Simulation summary

PET-OMat-S (machine-learned potential) predicts that Fe4Co3Pd in I4/mmm has a formation energy of 0.0 eV atom⁻¹.
MACE-MPA-0 (machine-learned potential) predicts that Au4In3Sb3 in P3m1 has a formation energy of -0.1 eV atom⁻¹.
DFT-PBEsol predicts that KNaRu2O6 in C2/c (remark: not the ground state) has a formation energy of -1.2 eV atom⁻¹.
hybrid DFT (HSE06) predicts that Pb3CdTe4 in R-3m has a formation energy of -0.4 eV atom⁻¹.